First-principles data

DFT-r2SCAN gives carbon on the oxygen site in cubic scandium oxide (Ia3̄, #206) (remark: this charge state isn't settled) a closest carbon–oxygen distance, charge state +6 of 1.39 Å and a C displacement from the ideal lattice site, charge state +6 of 2.51 Å.

DFT-HSE06 predicts that carbon on the oxygen site in α-alumina has a closest carbon–oxygen distance, charge state +6 of 1.16 Å, a C displacement from the ideal lattice site, charge state +6 of 2.13 Å, a closest carbon–oxygen distance, charge state +5 of 1.24 Å and a C displacement from the ideal lattice site, charge state +5 of 1.68 Å.